First-principles data

## clean (0001) facet of Ru, reaction Ru(EtCp)2 → C14H17Ru* + H* (by C-H scission; Ru(EtCp)2 = bis(ethylcyclopentadienyl)ruthenium) at a full inhibitor layer of bis(dimethylamino)dimethylsilane (bound by SiMe2(NMe2)2 → SiC6H17N2* + ½ H2; 1.9 per nm²), less one molecule per cell,, 1.57 nm² cell, gas at 10 Pa
transition-state theory on optB88-vdW//r2SCAN+rVV10 results
remark: not checked against measurements; an unconfirmed saddle; with estimated vibrations
Arrhenius Ea of the reaction from the adsorbed state at 250 °C: 0.36 eV
log10 k_fwd (k_fwd in s⁻¹, adsorbed reactant) at 250 °C: 9.3
log10 of the backward rate constant (s⁻¹) at 250 °C: 8.9
log10 of the reaction probability at 250 °C: 0.0

## Si–O bond scission by HF2⁻(aq) in the As-doped oxide cluster model SiF3-OAs(OH)2, 3 further explicit waters, etchant at 1 mol/L, associative path
r2SCAN-D4/SMD//B3LYP-D4 results
remark: this method missed its lab check
Gibbs free energy barrier at 25 °C (largest rise from the reactants or any preceding minimum): 23.3 kJ mol⁻¹
log10(k_Eyring/s⁻¹) per bond at 25 °C with 1 mol/L etchant: 8.7